| compound | space group | theory | calculated density [g cm⁻³] | average nearest-neighbor distance ⟨dNN⟩ [Å] | lattice constant a [Å] | b-axis lattice constant [Å] | cell length c [Å] | mean distance between the zinc site and the 11 closest atoms [Å] |
|---|---|---|---|---|---|---|---|---|
| Ti3Zn2NiInAl2 | Amm2 | r²SCAN | 6.009 | 2.553 | 3.075 | 12.59 | 7.165 | 2.771 |